DFT results

Q: What does r2SCAN give for Heusler ScNi2In?
A: The states at the Fermi level per eV per atom of its element (Sc 3d) is 0.51, the states at the Fermi level per eV per atom of its element (Ni 3d) is 0.59, the states at the Fermi level per eV per atom of its element (In 5s) is 0.041 and the states at the Fermi level per eV per atom of its element (In 5p) is 0.42.

Q: What does r2SCAN give for CaCu5In (R-3m)?
A: The states at the Fermi level per eV per atom of its element (Ca 3d) is 0.35, the states at the Fermi level per eV per atom of its element (Cu 3d) is 0.11, the states at the Fermi level per eV per atom of its element (In 5s) is 0.060 and the states at the Fermi level per eV per atom of its element (In 5p) is 0.75.

Task: estimate the r2SCAN result for V2W7 (P-3m1).
Answer: states at the Fermi level per eV per atom of its element (V 3d) 0.49 and states at the Fermi level per eV per atom of its element (W 5d) 0.25

Q: What does r2SCAN+rVV10 give for CrTeSe4 (C2/m)?
A: The states at the Fermi level per eV per atom of its element (Cr 3d) is 0.18, the states at the Fermi level per eV per atom of its element (Te 5s) is 0.062, the states at the Fermi level per eV per atom of its element (Te 5p) is 0.017 and the states at the Fermi level per eV per atom of its element (Se 4p) is 0.15.

Q: What does r2SCAN+rVV10 give for InSb3 (Cmcm)?
A: The states at the Fermi level per eV per atom of its element (In 5s) is 0.11, the states at the Fermi level per eV per atom of its element (In 5p) is 0.17, the states at the Fermi level per eV per atom of its element (Sb 5s) is 0.035 and the states at the Fermi level per eV per atom of its element (Sb 5p) is 0.37.

Task: estimate the r2SCAN result for Zr2AgGa (Fm-3m).
Answer: states at the Fermi level per eV per atom of its element (Zr 4d) 0.41, states at the Fermi level per eV per atom of its element (Ag 4d) 0.028, states at the Fermi level per eV per atom of its element (Ga 4s) 0.002 and states at the Fermi level per eV per atom of its element (Ga 4p) 0.053

Task: estimate the r2SCAN result for Ag2Au3Zn2 (C2/m).
Answer: states at the Fermi level per eV per atom of its element (Ag 4d) 0.039, states at the Fermi level per eV per atom of its element (Au 5d) 0.060 and states at the Fermi level per eV per atom of its element (Zn 3d) 0.005

Q: What does r2SCAN give for Ca2MgBiN (P4/mmm)?
A: The states at the Fermi level per eV per atom of its element (Ca 3d) is 0.006, the states at the Fermi level per eV per atom of its element (Bi 6s) is 0.002, the states at the Fermi level per eV per atom of its element (Bi 6p) is 0.039 and the states at the Fermi level per eV per atom of its element (N 2p) is 0.006.

Task: estimate the r2SCAN result for MnAl2Ge (Cmcm).
Answer: states at the Fermi level per eV per atom of its element (Mn 3d) 0.28, states at the Fermi level per eV per atom of its element (Al 3p) 0.051, states at the Fermi level per eV per atom of its element (Ge 4s) 0.006 and states at the Fermi level per eV per atom of its element (Ge 4p) 0.13

Q: What does r2SCAN give for Nb5Cr4Al (P4/mmm)?
A: The states at the Fermi level per eV per atom of its element (Nb 4d) is 0.44, the states at the Fermi level per eV per atom of its element (Cr 3d) is 0.70 and the states at the Fermi level per eV per atom of its element (Al 3p) is 0.13.

Task: estimate the r2SCAN result for Hf2VFe5B2 (P4/mbm).
Answer: states at the Fermi level per eV per atom of its element (Hf 5d) 0.12, states at the Fermi level per eV per atom of its element (V 3d) 0.17, states at the Fermi level per eV per atom of its element (Fe 3d) 0.54 and states at the Fermi level per eV per atom of its element (B 2p) 0.073

Q: What does r2SCAN give for Ba2Cu6P5 (I4/mmm)?
A: The states at the Fermi level per eV per atom of its element (Ba 5d) is 0.25, the states at the Fermi level per eV per atom of its element (Cu 3d) is 0.25 and the states at the Fermi level per eV per atom of its element (P 3p) is 0.67.

Task: estimate the r2SCAN result for VW4Si10 (I4/mmm).
Answer: states at the Fermi level per eV per atom of its element (V 3d) 1.05, states at the Fermi level per eV per atom of its element (W 5d) 0.29 and states at the Fermi level per eV per atom of its element (Si 3p) 0.040

Task: estimate the r2SCAN result for SrCaRhCu (Amm2).
Answer: states at the Fermi level per eV per atom of its element (Sr 4d) 0.32, states at the Fermi level per eV per atom of its element (Ca 3d) 0.20, states at the Fermi level per eV per atom of its element (Rh 4d) 0.39 and states at the Fermi level per eV per atom of its element (Cu 3d) 0.094

Q: What does r2SCAN give for CePr3Pm2N6 (C2/m)?
A: The states at the Fermi level per eV per atom of its element (Ce 5d) is 0.14, the states at the Fermi level per eV per atom of its element (Ce 4f) is 1.02, the states at the Fermi level per eV per atom of its element (Pr 5d) is 0.29, the states at the Fermi level per eV per atom of its element (Pm 5d) is 0.24 and the states at the Fermi level per eV per atom of its element (N 2p) is 0.038.

Task: estimate the r2SCAN result for BaCu2Sn2 (P4/nmm).
Answer: states at the Fermi level per eV per atom of its element (Ba 5d) 0.49, states at the Fermi level per eV per atom of its element (Cu 3d) 0.13, states at the Fermi level per eV per atom of its element (Sn 5s) 0.059 and states at the Fermi level per eV per atom of its element (Sn 5p) 0.56

Q: What does r2SCAN give for B2 ScCd (Pm-3m)?
A: The states at the Fermi level per eV per atom of its element (Sc 3d) is 1.30 and the states at the Fermi level per eV per atom of its element (Cd 4d) is 0.020.

Q: What does r2SCAN give for SrSn8 (I4/mmm)?
A: The states at the Fermi level per eV per atom of its element (Sr 4d) is 0.46, the states at the Fermi level per eV per atom of its element (Sn 5s) is 0.071 and the states at the Fermi level per eV per atom of its element (Sn 5p) is 0.47.

Task: estimate the r2SCAN result for ordered Hf2CTe0.5Se0.5 (P-6m2).
Answer: states at the Fermi level per eV per atom of its element (Hf 5d) 0.29, states at the Fermi level per eV per atom of its element (C 2p) 0.033, states at the Fermi level per eV per atom of its element (Te 5s) 0.006, states at the Fermi level per eV per atom of its element (Te 5p) 0.039 and states at the Fermi level per eV per atom of its element (Se 4p) 0.027

Task: estimate the r2SCAN result for Pt3Bi2Sb (Cmcm).
Answer: states at the Fermi level per eV per atom of its element (Pt 5d) 0.31, states at the Fermi level per eV per atom of its element (Bi 6s) 0.057, states at the Fermi level per eV per atom of its element (Bi 6p) 0.47, states at the Fermi level per eV per atom of its element (Sb 5s) 0.059 and states at the Fermi level per eV per atom of its element (Sb 5p) 0.43

Q: What does r2SCAN+rVV10 give for La4Bi2PS (Imma)?
A: The states at the Fermi level per eV per atom of its element (La 5d) is 0.52, the states at the Fermi level per eV per atom of its element (La 4f) is 0.079, the states at the Fermi level per eV per atom of its element (Bi 6s) is 0.001, the states at the Fermi level per eV per atom of its element (Bi 6p) is 0.11, the states at the Fermi level per eV per atom of its element (P 3p) is 0.073 and the states at the Fermi level per eV per atom of its element (S 3p) is 0.040.

Q: What does r2SCAN give for Ti3TaMn8 (P3m1)?
A: The states at the Fermi level per eV per atom of its element (Ti 3d) is 0.52, the states at the Fermi level per eV per atom of its element (Ta 5d) is 0.56 and the states at the Fermi level per eV per atom of its element (Mn 3d) is 0.32.

Task: estimate the r2SCAN result for MgHfCu2 (Fm-3m).
Answer: states at the Fermi level per eV per atom of its element (Hf 5d) 0.93 and states at the Fermi level per eV per atom of its element (Cu 3d) 0.11

Q: What does r2SCAN+rVV10 give for TaNi2Te2S (P21/m)?
A: The states at the Fermi level per eV per atom of its element (Ni 3d) is 0.77, the states at the Fermi level per eV per atom of its element (Ta 5d) is 0.33, the states at the Fermi level per eV per atom of its element (Te 5s) is 0.007, the states at the Fermi level per eV per atom of its element (Te 5p) is 0.34 and the states at the Fermi level per eV per atom of its element (S 3p) is 0.37.

Task: estimate the r2SCAN result for La2Zr3Zn2 (R3m).
Answer: states at the Fermi level per eV per atom of its element (La 5d) 0.66, states at the Fermi level per eV per atom of its element (La 4f) 0.088, states at the Fermi level per eV per atom of its element (Zr 4d) 0.76 and states at the Fermi level per eV per atom of its element (Zn 3d) 0.012

Task: estimate the r2SCAN result for Ba2InGe3 (Cm).
Answer: states at the Fermi level per eV per atom of its element (Ba 5d) 0.49, states at the Fermi level per eV per atom of its element (In 5s) 0.061, states at the Fermi level per eV per atom of its element (In 5p) 0.47, states at the Fermi level per eV per atom of its element (Ge 4s) 0.028 and states at the Fermi level per eV per atom of its element (Ge 4p) 0.25

Task: estimate the r2SCAN result for VMoRh6 (P4/mmm).
Answer: states at the Fermi level per eV per atom of its element (V 3d) 0.85, states at the Fermi level per eV per atom of its element (Mo 4d) 0.57 and states at the Fermi level per eV per atom of its element (Rh 4d) 0.53

Task: estimate the r2SCAN+U+rVV10 result for K4Cu3Br10 (I4/mmm).
Answer: states at the Fermi level per eV per atom of its element (Cu 3d) 0.46 and states at the Fermi level per eV per atom of its element (Br 4p) 0.35

Q: What does r2SCAN give for MnAu4Sn (P4/mmm)?
A: The states at the Fermi level per eV per atom of its element (Mn 3d) is 0.22, the states at the Fermi level per eV per atom of its element (Au 5d) is 0.059, the states at the Fermi level per eV per atom of its element (Sn 5s) is 0.12 and the states at the Fermi level per eV per atom of its element (Sn 5p) is 0.35.

Task: estimate the r2SCAN result for La2NiRh2Si3 (Amm2).
Answer: states at the Fermi level per eV per atom of its element (La 5d) 0.58, states at the Fermi level per eV per atom of its element (La 4f) 0.075, states at the Fermi level per eV per atom of its element (Ni 3d) 0.42, states at the Fermi level per eV per atom of its element (Rh 4d) 0.30 and states at the Fermi level per eV per atom of its element (Si 3p) 0.30

Q: What does r2SCAN give for Ru2Al3 (I4/mmm)?
A: The states at the Fermi level per eV per atom of its element (Ru 4d) is 0.30 and the states at the Fermi level per eV per atom of its element (Al 3p) is 0.14.

Task: estimate the r2SCAN result for ScHf2Ti3N6 (C2/m).
Answer: states at the Fermi level per eV per atom of its element (Sc 3d) 0.27, states at the Fermi level per eV per atom of its element (Hf 5d) 0.28, states at the Fermi level per eV per atom of its element (Ti 3d) 0.96 and states at the Fermi level per eV per atom of its element (N 2p) 0.094